compound & case & functional & remark & ⁶¹Ni anisotropic hyperfine interaction constant b (A$_{∥}$ = a + 2b) [MHz] \\
\hline
hafnon (hafnium silicate) & Ni$_{\mathrm{Hf}}$ defect, charge 0, spin 1, about C1 symmetry, nucleus: Ni with 6 O at 2.02 to 2.21 Å, part of the defect and with the most spin & r²SCAN on HSE06 geometries & transition-metal guests' couplings missed their lab check; the orbital term is left out, and may be large & 2.53 \\